Calculations on the gas-phase dissociative ionization e⁻ + GeMe(NH2)2 → GeMe(NH2) + NH2⁺ + 2 e⁻ with CCSD(T)//ωB97X-D3(BJ) (remark: not checked against measurements) yield an Eth (thermochemical, 0 K) of 13.00 eV.

With r2SCAN-D4//ωB97X-D3(BJ), we obtain for the gas-phase ion-pair formation e⁻ + GaEt2 → GaEt⁺ + C2H5⁻ + e⁻ (remark: not checked against measurements) an Eth (thermochemical, 0 K) of 8.94 eV.